crystal & symmetry & system & functional & result \\
\hline
pyrite-type MgSe2 & Pa-3, No. 205 & temperature: 900, bands: hse06, carriers: holes, doping: 19 & AMSET without the carriers' screening of phonons (r2SCAN's bands fitted to HSE06's, with spin-orbit coupling) & AMSET-calculated hole mobility μ_h at 900 K 6 cm2/V·s; AMSET-calculated p-type mobility at 900 K along the axis with the second-highest mobility 6 cm2/V·s; POP share of the total hole scattering rate at 900 K (pure crystal) 97 %; intrinsic hole–polar-phonon scattering rate at 900 K 301.2 per ps; AMSET-calculated mobility at 900 K for a hole concentration of 10¹⁹ cm⁻³ 5 cm2/V·s; hole conductivity σ_p from AMSET (10¹⁹ holes/cm³, 900 K) 9 S/cm \\
Ti5FeSb2 & I4/mcm & - & DFT (r2SCAN) & energy width of the hyperbolic regime 0.00 eV; metric chroma (C*) 4; lightness in CIE L*a*b* colour space 76.1; a* (CIE 1976 L*a*b*) 2; colour coordinate b* 3; plasma energy (minimum over polarisation directions) 2.08 eV \\